Crystal  Space group  Functional  Calculated band gap [eV]
trigonal InB5Sb6  P3m1  r2SCAN+SOC  0.00
rhombohedral In2Ga5P6Sb  R3m  vdW-DF2  0.00